DFT results

We ran the study of a defect (r2SCAN+rVV10, against HSE06's band edges) on a Te-on-I substitution in monoclinic hafnium tetraiodide (space group C2/c, No. 15) and found that its formation energy of the defect with the Fermi level at mid-gap, under growth conditions that favour it is 1.24 eV. We ran r2SCAN+rVV10 on monoclinic Li<sub>2</sub>VO<sub>3</sub>(OH) (space group P2<sub>1</sub>, No. 4) and found that its formation energy with respect to competing phases is 33 meV/atom.